At the DFT (PBEsol) level, ordered TaGe0.25Si1.75 (#25) shows a formation energy of -0.47 eV per atom.

At the hybrid DFT (HSE06) level, MgCu2Ga (Fm-3m) shows a formation energy of -0.19 eV per atom.

At the rVV10 level, Ti3S4Te2 (#164) shows a formation energy of -1.19 eV per atom.

At the PET-MAD-S 1.6 (machine-learned potential) level, TiV5W2 (#139) shows a formation energy of -0.05 eV per atom.

At the rVV10 level, TiTaSnSe6 (#156) shows a formation energy of -0.66 eV per atom.

According to MACE-MPA-0 (machine-learned potential), SrMgTe2 (#166) has a formation energy of -1.27 eV per atom.

According to DFT (PBEsol), Ag2Si (#129) has a formation energy of 0.22 eV per atom.

At the DFT (PBEsol) level, BaCd3Te4 (#65) shows a formation energy of -0.56 eV per atom.